First-principles data

compound, space group, case, functional, remark, result
Ca₂CoLa₄Ni₃, Cm, -, r²SCAN, -, length of lattice vector a 8.124 Å; lattice constant b 7.750 Å; lattice parameter c 8.671 Å; crystal density 5.448 g/cm³; mean NN distance 2.860 Å; angle between the a and c axes of the conventional cell 103.5 degrees
ordered Hf₂Nb₂Al₀.₅In₀.₅, Cmmm, -, PBEsol, -, enthalpy of formation -0.14 eV per atom
La2Ir2Ni, Immm, +1.5% biaxial strain in the (001) plane, PET-OMat-S (machine-learned potential), -, volume 21.5 Å3/atom
ScAgCuGa, F-43m, -, HSE06, -, average DOS within approximately ±0.2 eV of the Fermi level 0.276 states/eV per atom; Fermi-surface average of vF 7.520 10⁵ m/s; Voigt–Reuss–Hill shear modulus 28.29 GPa; modulus of elasticity (Hill average) 77.65 GPa; C11 116.7 GPa; C12 93.89 GPa
Cu₅Rh, P4/mmm, -, HSEsol, -, lowest zone-center optical phonon frequency (negative if imaginary) 87.25 cm^-1
AgV₃, Cmmm, using the V₃Zn cell parameters, HSE06, -, calculated band gap Eg 0.00 eV
Rb2SeI4, I4/mmm, -, SevenNet-0 (machine-learned potential), -, lowest zone-center optical phonon frequency (negative if imaginary) 20.18 cm^-1
YGaH6, R-3m, +1% biaxial strain in the (0001) plane, PET-OMAD-S (machine-learned potential), without LO-TO splitting, highest-frequency Γ mode without LO–TO splitting 1531 cm^-1
hafnium digermanide, Fddd, using the TiGe₂ cell parameters, PBEsol, -, average DOS within approximately ±0.2 eV of the Fermi level 0.273 states/eV per atom
ordered WOI₁.₅Br₂.₅, P1, -, r²SCAN, -, effective mass of electrons 0.60 mₑ
Pt3Zn, P-6m2, -, r²SCAN, -, crystal density 18.20 g/cm³; mean NN distance 2.650 Å; length of lattice vector a 2.772 Å; lattice parameter c 8.918 Å; mean distance between the zinc site and the 12 closest atoms 2.691 Å
Li₂NO₄Tl, I-42m, -, PBEsol, doubtful: the cell is unstable against strain in DFT, C11 100.5 GPa; C12 80.22 GPa; C13 42.11 GPa; C33 117.6 GPa; C44 -8.96 GPa